First-principles data

compound & space group & system & theory & energy difference ΔE with respect to the C2/m arrangement having 56% dissimilar-atom pairs [meV/atom] \\
\hline
BiSbTe3 & C2/m & C2/m order with 67% unlike pairs & PBE+D3(BJ) & 1.420 \\
Sn3S2Se4 & C2/m & C2/m order with 44% unlike pairs & PET-OMat-S+D3(BJ) (machine-learned potential) & -1.069 \\
BiSbSeTe2 & Cm & - & LDA & 0.936 \\